Simulation summary

| compound | case | method | remark | result |
|---|---|---|---|---|
| alpha-cristobalite SiO₂ (101) surface, single silanol coverage 4.9 /nm² | reaction O-H* + Mn(EtCp)2 → O-Mn(EtCp)* + EtCpH (first ligand exchange), 1.63 nm² cell | transition-state theory on rev-vdW-DF2//r2SCAN+rVV10 | r2SCAN+rVV10 missed its lab check on barriers; a higher saddle may lie on the way; a spin crossing wasn't calculated; the products lie above the transition state | base-10 logarithm of the rate constant (s⁻¹) at 100 °C, with the adsorbed state as the initial state -4.3; base-10 logarithm of the rate constant (s⁻¹) at 200 °C, with the adsorbed state as the initial state -0.5; base-10 logarithm of the rate constant (s⁻¹) at 300 °C, with the adsorbed state as the initial state 2.1; base-10 logarithm of the rate constant (s⁻¹) at 400 °C, with the adsorbed state as the initial state 3.8 |
| H-terminated Si(001)-(2×1) | reaction H* + H* → H2(g) (recombinative desorption) at the two atoms of one dimer (Si-H and Si-H), 2.36 nm² cell | transition-state theory on HSE06-D3(BJ)//r2SCAN+rVV10 | r2SCAN+rVV10 missed its lab check on barriers | common logarithm of the reaction rate constant over the barrier (s⁻¹) at T = 400 °C -5.9; common logarithm of the reaction rate constant over the barrier (s⁻¹) at T = 600 °C -1.5; common logarithm of the reaction rate constant over the barrier (s⁻¹) at T = 800 °C 1.3; common logarithm of the reaction rate constant over the barrier (s⁻¹) at T = 1000 °C 3.2 |